SbS2 [C2/m, no. 12] (-0.5% biaxial strain in the (001) plane) was studied in SCAN+rVV10, where its E(ε) − E(0) equals 0.465 meV atom⁻¹ and its ⟨σ∥⟩ (tension positive) equals -0.542 GPa.

Within PBEsol, quartz-type germania (+1.6% uniaxial strain along [1-100], other dimensions held) is found to have an E(ε) − E(0) of 0.599 meV atom⁻¹ and an axial stress under uniaxial loading (tensile positive) of 0.875 GPa.

Within rigid-ion Morse (force field), Mg3ZnO4 [Pmm2] (+1.5% biaxial strain in the (001) plane) is found to have an E(ε) − E(0) of 2.204 meV atom⁻¹ and a ⟨σ∥⟩ (tension positive) of 2.054 GPa.

Within PBEsol, CsCdTlCl6 [P312, no. 149] (-1.5% biaxial strain in the (0001) plane) is found to have an E(ε) − E(0) of 1.400 meV atom⁻¹ and a ⟨σ∥⟩ (tension positive) of -0.441 GPa.

Within PBEsol, NaLiCdO2 [P3m1, no. 156] (+1.5% biaxial strain in the (11-20) plane) is found to have an E(ε) − E(0) of 2.034 meV atom⁻¹ and a ⟨σ∥⟩ (tension positive) of 1.726 GPa.

K2NiF4-type Ca2SiO4 [I4/mmm] (+1.5% shear strain between [001] and [100]) was studied in PBEsol, where its E(ε) − E(0) equals 0.781 meV atom⁻¹ and its shear component of the stress tensor equals 1.587 GPa.

Within r2SCAN+SOC, In3AlSe6 [R3] (+1.5% biaxial strain in the (0001) plane) is found to have an E(ε) − E(0) of 4.631 meV atom⁻¹ and a ⟨σ∥⟩ (tension positive) of 1.968 GPa.

Within rVV10, PtSSe [C2/m] (+2.4% biaxial strain in the (100) plane) is found to have an E(ε) − E(0) of 12.98 meV atom⁻¹ and a ⟨σ∥⟩ (tension positive) of 3.841 GPa.

BiTeS [C2/m, no. 12] (+3.6% uniaxial strain along [010]) was studied in PBEsol, where its E(ε) − E(0) equals 4.942 meV atom⁻¹ and its axial stress under uniaxial loading (tensile positive) equals 1.500 GPa.

ordered Ga0.75Al0.25P0.25As0.75 [Pmm2, no. 25] (+1% biaxial strain in the (001) plane) was studied in LDA, where its E(ε) − E(0) equals 1.613 meV atom⁻¹ and its ⟨σ∥⟩ (tension positive) equals 1.198 GPa.

Within PET-OMat-S (machine-learned potential), Nb4Rh4Sn3Sb [P-43m] (-0.5% biaxial strain in the (111) plane) is found to have an E(ε) − E(0) of 0.718 meV atom⁻¹ and a ⟨σ∥⟩ (tension positive) of -1.233 GPa.

CuBS2 [I-42d] (+0.75% biaxial strain in the (100) plane) was studied in PBEsol, where its E(ε) − E(0) equals 0.886 meV atom⁻¹ and its ⟨σ∥⟩ (tension positive) equals 1.369 GPa.

ordered Ba0.25Sr0.5Ca0.25O [Cmmm, no. 65] (-0.8% biaxial strain in the (001) plane) was studied in rigid-ion Morse (force field), where its E(ε) − E(0) equals 1.004 meV atom⁻¹ and its ⟨σ∥⟩ (tension positive) equals -1.191 GPa.

Within SevenNet-0 (machine-learned potential), Pt5Au [P4/mmm, no. 123] (+2.4% biaxial strain in the (001) plane) is found to have an E(ε) − E(0) of 5.053 meV atom⁻¹ and a ⟨σ∥⟩ (tension positive) of 1.907 GPa.

NaAlSe2 [C2/c] (+0.8% biaxial strain in the (001) plane) was studied in r2SCAN, where its E(ε) − E(0) equals 0.270 meV atom⁻¹ and its ⟨σ∥⟩ (tension positive) equals 0.217 GPa.

LaPbO2Br [I4mm] (+2% biaxial strain in the (001) plane) was studied in r2SCAN, where its E(ε) − E(0) equals 6.577 meV atom⁻¹ and its ⟨σ∥⟩ (tension positive) equals 2.324 GPa.

rutile tin dioxide [P42/mnm, no. 136] (-2% biaxial strain in the (110) plane) was studied in PET-OMat-S+D3(BJ) (machine-learned potential), where its E(ε) − E(0) equals 15.99 meV atom⁻¹ and its ⟨σ∥⟩ (tension positive) equals -10.76 GPa.

Within PET-OMat-S (machine-learned potential), Ga2AlSb3 [I-4m2, no. 119] (+3.6% uniaxial strain along [100], other dimensions held) is found to have an E(ε) − E(0) of 9.984 meV atom⁻¹ and an axial stress under uniaxial loading (tensile positive) of 2.837 GPa.

Within PET-OMat-S+D3(BJ) (machine-learned potential), TeO2 [Fdd2] (+1.5% shear strain between [100] and [010]) (remark: doubtful: it relaxed to a cell whose proportions differ from the given one's by over 8%) is found to have an E(ε) − E(0) of 1.146 meV atom⁻¹ and a shear component of the stress tensor of 1.576 GPa.

Within PET-OMAD-S (machine-learned potential), In2BiSbSe4 [P2/m, no. 10] (+1.6% biaxial strain in the (001) plane, other dimensions held) is found to have an E(ε) − E(0) of 4.201 meV atom⁻¹ and a ⟨σ∥⟩ (tension positive) of 1.504 GPa.

CaMg2CdO4 [Cmmm, no. 65] (-1.5% biaxial strain in the (001) plane) was studied in r2SCAN, where its E(ε) − E(0) equals 4.816 meV atom⁻¹ and its ⟨σ∥⟩ (tension positive) equals -4.491 GPa.

LiNbO3-type MgTiO3 [R3c] (+1% uniaxial strain along [11-20]) was studied in LDA, where its E(ε) − E(0) equals 0.817 meV atom⁻¹ and its axial stress under uniaxial loading (tensile positive) equals 2.645 GPa.

Sc2GeTe [P63/mmc, no. 194] (+3.6% uniaxial strain along [11-20]) was studied in MACE-MPA-0 (machine-learned potential), where its E(ε) − E(0) equals 8.263 meV atom⁻¹ and its axial stress under uniaxial loading (tensile positive) equals 3.120 GPa.

PbCd2SeTe2 [Cm, no. 8] (+1.5% uniaxial strain along [010], other dimensions held) was studied in r2SCAN, where its E(ε) − E(0) equals 1.266 meV atom⁻¹ and its axial stress under uniaxial loading (tensile positive) equals 0.737 GPa.

Within PET-OMat-S (machine-learned potential), HfCoGe2 [P4/nmm] (+1.5% biaxial strain in the (110) plane) is found to have an E(ε) − E(0) of 5.872 meV atom⁻¹ and a ⟨σ∥⟩ (tension positive) of 3.860 GPa.

strontium orthogermanate [I4/mmm, no. 139] (+2% biaxial strain in the (001) plane, other dimensions held) was studied in rigid-ion Morse (force field), where its E(ε) − E(0) equals 8.656 meV atom⁻¹ and its ⟨σ∥⟩ (tension positive) equals 4.945 GPa.

Within r2SCAN, Si3Ge7 [R3m] (+2% biaxial strain in the (0001) plane, other dimensions held) is found to have an E(ε) − E(0) of 10.76 meV atom⁻¹ and a ⟨σ∥⟩ (tension positive) of 3.746 GPa.

Within r2SCAN, spinel magnesium orthogermanate (+2.4% uniaxial strain along [001]) is found to have an E(ε) − E(0) of 3.761 meV atom⁻¹ and an axial stress under uniaxial loading (tensile positive) of 5.376 GPa.

Within rigid-ion Morse (force field), rhombohedral BaTiO3 [R3m] (+1.6% biaxial strain in the (0001) plane) (remark: doubtful) is found to have an E(ε) − E(0) of 7.389 meV atom⁻¹ and a ⟨σ∥⟩ (tension positive) of 5.618 GPa.

Within OFR2, D023 Pd3In (+2% biaxial strain in the (100) plane) is found to have an E(ε) − E(0) of 6.307 meV atom⁻¹ and a ⟨σ∥⟩ (tension positive) of 3.265 GPa.

Within GFN1-xTB (tight binding), wurtzite beryllium telluride (-1.2% biaxial strain in the (0001) plane) is found to have an E(ε) − E(0) of 4.197 meV atom⁻¹ and a ⟨σ∥⟩ (tension positive) of -2.677 GPa.

Within PET-OMat-S+D3(BJ) (machine-learned potential), CdI2-type silicon disulfide (+1% uniaxial strain along [11-20], other dimensions held) is found to have an E(ε) − E(0) of 1.001 meV atom⁻¹ and an axial stress under uniaxial loading (tensile positive) of 1.784 GPa.